[r²SCAN] VHfF6 (Fm-3m, no. 225): modulus of rigidity (G) = 36 GPa, Young's modulus = 94 GPa
[r2SCAN+rVV10] NiNd2BaO5 (Immm, no. 71): mass per unit volume = 7.12 g cm⁻³, E_hull (compound itself excluded from the hull) = -13 meV/atom
[r²SCAN] In2Ba3S5I2 (I4/mmm, no. 139): formation energy per atom = -1.62 eV atom⁻¹
[r2SCAN+rVV10] CrAg2O2 (P-3m1, no. 164): formation energy per atom = -1.35 eV atom⁻¹
[r2SCAN+U] FeSr4O5 (Pmmm, no. 47): volume per atom = 16.0 Å³ per atom
[r²SCAN] EuTiO4H (C2/m, no. 12) (remark: the magnetic order is undecided): net magnetic moment μ = 0.86 μB/atom
[r2SCAN+U] FeAlO4H2 (Fdd2, no. 43): net magnetic moment μ = 0.00 μB/atom
[vdW-DF-cx] LuOF (P4/nmm): volume per atom = 13.0 Å³ per atom
[DD-r2SCANH with spin-orbit coupling] AlLiSe2 (I-42d, no. 122): lowest direct band-to-band transition energy minus band gap in DD-r2SCANH = 0.00 eV
[r²SCAN] Ni3FeSi2 (P-3m1, no. 164): formation energy per atom = -0.38 eV atom⁻¹
[r²SCAN] spinel CdLu2S4: bulk elastic modulus = 72 GPa
[r²SCAN] Mo7V4K5O31 (Amm2, no. 38) (remark: the magnetic order is undecided): highest magnetic moment on any atom = 0.27 μ_B, μ0M = 0.00 T, abs((N_↑ − N_↓)/(N_↑ + N_↓)) at EF = 0.0 %, FM stabilisation energy against the most favourable competing order = -6 meV per magnetic atom
[r²SCAN] K2O (P-62m, no. 189): mass per unit volume = 2.68 g cm⁻³, cohesive energy (E_coh) = 2.64 eV atom⁻¹; vs expt.: K2O (Fm-3m): cohesive energy = 2.7338 eV per atom (0 K); K2O (phase not stated): density = 2.32 g/cm³ (293 K, cubic)
[PBE] Nb3ZrB5 (Cmcm, no. 63): net magnetic moment μ = 0.00 μB/atom
[PBE] CrIrP (P-62m): highest magnetic moment on any atom = 2.47 μ_B, μ0M = 0.00 T, abs((N_↑ − N_↓)/(N_↑ + N_↓)) at EF = 0.0 %, FM stabilisation energy against the most favourable competing order = -184 meV per magnetic atom
[r²SCAN] PtMn3B2 (Amm2, no. 38), no spin: mass per unit volume = 10.46 g cm⁻³, cohesive energy (E_coh) = 4.38 eV atom⁻¹, density of states at the Fermi level = 1.03 per eV per atom